{"compound": "BaMg3Ag", "space_group": "P63/mmc", "method": "r²SCAN", "absorption of a small sphere in water (400 to 700 nm) [μm²/μm³]": 25, "absorption of a small sphere in water (700 to 1350 nm) [μm²/μm³]": 6.1}
{"compound": "MgCrSe2", "space_group": "P4/mmm", "method": "r²SCAN", "absorption of a small sphere in water (400 to 700 nm) [μm²/μm³]": 3.9, "absorption of a small sphere in water (700 to 1350 nm) [μm²/μm³]": 26}
{"compound": "As2 Se1 Te1 Zr2", "space_group": "Imm2, orthorhombic", "method": "r²SCAN", "absorption of a small sphere in water (400 to 700 nm) [μm²/μm³]": 11, "absorption of a small sphere in water (700 to 1350 nm) [μm²/μm³]": 5.3}
{"compound": "ScHfAg", "space_group": "Cmcm", "method": "r²SCAN", "absorption of a small sphere in water (400 to 700 nm) [μm²/μm³]": 16, "absorption of a small sphere in water (700 to 1350 nm) [μm²/μm³]": 5.9}
{"compound": "Al5 Fe1 La1", "space_group": "P4/mmm, tetragonal", "method": "r²SCAN", "absorption of a small sphere in water (400 to 700 nm) [μm²/μm³]": 13, "absorption of a small sphere in water (700 to 1350 nm) [μm²/μm³]": 4.2}
{"compound": "In2 Pd3 Ti1", "space_group": "Cmmm, orthorhombic", "method": "r²SCAN", "absorption of a small sphere in water (400 to 700 nm) [μm²/μm³]": 14, "absorption of a small sphere in water (700 to 1350 nm) [μm²/μm³]": 5.7}
{"compound": "Ba2 Rh2 Si1", "space_group": "C2/c, monoclinic", "method": "r²SCAN", "absorption of a small sphere in water (400 to 700 nm) [μm²/μm³]": 17, "absorption of a small sphere in water (700 to 1350 nm) [μm²/μm³]": 6.1}
{"compound": "Mn1 Zn1 Zr2", "space_group": "P4/mmm, tetragonal", "method": "r²SCAN", "absorption of a small sphere in water (400 to 700 nm) [μm²/μm³]": 16, "absorption of a small sphere in water (700 to 1350 nm) [μm²/μm³]": 5.8}
{"compound": "Ca3 S8 Y4", "space_group": "C2/m, monoclinic", "method": "r²SCAN", "absorption of a small sphere in water (400 to 700 nm) [μm²/μm³]": 2.5, "absorption of a small sphere in water (700 to 1350 nm) [μm²/μm³]": 29}
{"compound": "Co1 Fe7 N2", "space_group": "Fm3̄m, cubic", "method": "r²SCAN", "absorption of a small sphere in water (400 to 700 nm) [μm²/μm³]": 14, "absorption of a small sphere in water (700 to 1350 nm) [μm²/μm³]": 6.8}
{"compound": "Al3 Ge4 Sm2", "space_group": "Cmce, orthorhombic", "method": "r²SCAN", "absorption of a small sphere in water (400 to 700 nm) [μm²/μm³]": 9.3, "absorption of a small sphere in water (700 to 1350 nm) [μm²/μm³]": 3.0}
{"compound": "Sc2 Sn3", "space_group": "Fdd2, orthorhombic", "method": "r²SCAN", "absorption of a small sphere in water (400 to 700 nm) [μm²/μm³]": 12, "absorption of a small sphere in water (700 to 1350 nm) [μm²/μm³]": 3.9}
{"compound": "Co1 Pd1 V6", "space_group": "Pm3̄, cubic", "method": "r²SCAN", "absorption of a small sphere in water (400 to 700 nm) [μm²/μm³]": 11, "absorption of a small sphere in water (700 to 1350 nm) [μm²/μm³]": 2.4}
{"compound": "BaAu3", "space_group": "Pmmm", "method": "r²SCAN", "absorption of a small sphere in water (400 to 700 nm) [μm²/μm³]": 18, "absorption of a small sphere in water (700 to 1350 nm) [μm²/μm³]": 9.0}
{"compound": "antiperovskite Sc₃TlC", "method": "r²SCAN", "absorption of a small sphere in water (400 to 700 nm) [μm²/μm³]": 11, "absorption of a small sphere in water (700 to 1350 nm) [μm²/μm³]": 3.4}
{"compound": "BaAgZnSn2", "space_group": "I-4m2", "method": "r²SCAN", "absorption of a small sphere in water (400 to 700 nm) [μm²/μm³]": 13, "absorption of a small sphere in water (700 to 1350 nm) [μm²/μm³]": 7.3}
{"compound": "B2 Cr1 Fe3", "space_group": "Fmm2, orthorhombic", "method": "r²SCAN", "absorption of a small sphere in water (400 to 700 nm) [μm²/μm³]": 11, "absorption of a small sphere in water (700 to 1350 nm) [μm²/μm³]": 3.9}
{"compound": "Al1 Cu1 Hf2", "space_group": "Amm2, orthorhombic", "method": "r²SCAN", "absorption of a small sphere in water (400 to 700 nm) [μm²/μm³]": 20, "absorption of a small sphere in water (700 to 1350 nm) [μm²/μm³]": 6.5}
{"compound": "pyrite cobalt disulphide", "method": "r²SCAN", "absorption of a small sphere in water (400 to 700 nm) [μm²/μm³]": 8.7, "absorption of a small sphere in water (700 to 1350 nm) [μm²/μm³]": 9.8}
{"compound": "Co4 In1 Ti1", "space_group": "F4̄3m, cubic", "method": "r²SCAN", "absorption of a small sphere in water (400 to 700 nm) [μm²/μm³]": 13, "absorption of a small sphere in water (700 to 1350 nm) [μm²/μm³]": 3.5}
{"compound": "Nb1 Ru4 Zr5", "space_group": "P4/mmm, tetragonal", "method": "r²SCAN", "absorption of a small sphere in water (400 to 700 nm) [μm²/μm³]": 12, "absorption of a small sphere in water (700 to 1350 nm) [μm²/μm³]": 4.6}
{"compound": "As2 Mg1 Pd2 Y1", "space_group": "P6₃/mmc, hexagonal", "method": "r²SCAN", "absorption of a small sphere in water (400 to 700 nm) [μm²/μm³]": 14, "absorption of a small sphere in water (700 to 1350 nm) [μm²/μm³]": 10}
{"compound": "Ba2Rh2GeSi", "space_group": "P4mm", "method": "r2SCAN+rVV10", "absorption of a small sphere in water (400 to 700 nm) [μm²/μm³]": 20, "absorption of a small sphere in water (700 to 1350 nm) [μm²/μm³]": 7.2}
{"compound": "Cu1 Ni4 S8", "space_group": "F4̄3m, cubic", "method": "r²SCAN", "absorption of a small sphere in water (400 to 700 nm) [μm²/μm³]": 19, "absorption of a small sphere in water (700 to 1350 nm) [μm²/μm³]": 4.6}
{"compound": "Nb4InB2P", "space_group": "P-6m2", "method": "r²SCAN", "absorption of a small sphere in water (400 to 700 nm) [μm²/μm³]": 11, "absorption of a small sphere in water (700 to 1350 nm) [μm²/μm³]": 4.6}
{"compound": "Au2 Ba1 Ca1 In1", "space_group": "I4̄m2, tetragonal", "method": "r²SCAN", "absorption of a small sphere in water (400 to 700 nm) [μm²/μm³]": 28, "absorption of a small sphere in water (700 to 1350 nm) [μm²/μm³]": 7.0}
{"compound": "Mo2Be3B2", "space_group": "C2/m", "method": "r²SCAN", "absorption of a small sphere in water (400 to 700 nm) [μm²/μm³]": 12, "absorption of a small sphere in water (700 to 1350 nm) [μm²/μm³]": 4.9}
{"compound": "ZrNb2Ga", "space_group": "Cmcm", "method": "r²SCAN", "absorption of a small sphere in water (400 to 700 nm) [μm²/μm³]": 15, "absorption of a small sphere in water (700 to 1350 nm) [μm²/μm³]": 4.5}
{"compound": "B2 Sc1 W1", "space_group": "P2/c, monoclinic", "method": "r²SCAN", "absorption of a small sphere in water (400 to 700 nm) [μm²/μm³]": 12, "absorption of a small sphere in water (700 to 1350 nm) [μm²/μm³]": 5.4}
{"compound": "Al1 Ga1 Sc4 Zn2", "space_group": "R3̄m, rhombohedral", "method": "r²SCAN", "absorption of a small sphere in water (400 to 700 nm) [μm²/μm³]": 15, "absorption of a small sphere in water (700 to 1350 nm) [μm²/μm³]": 3.1}
{"compound": "Sr2Pd6SnAs", "space_group": "R-3m", "method": "r²SCAN", "absorption of a small sphere in water (400 to 700 nm) [μm²/μm³]": 22, "absorption of a small sphere in water (700 to 1350 nm) [μm²/μm³]": 7.5}
{"compound": "Ca1 Hf1 Zn17", "space_group": "R3m, rhombohedral", "method": "r²SCAN", "absorption of a small sphere in water (400 to 700 nm) [μm²/μm³]": 9.1, "absorption of a small sphere in water (700 to 1350 nm) [μm²/μm³]": 3.9}